DFT results

Task: estimate the r²SCAN+rVV10 result for Sn2Zn2Sb3As [C2].
Answer: shear modulus 29 GPa and Young's modulus 73 GPa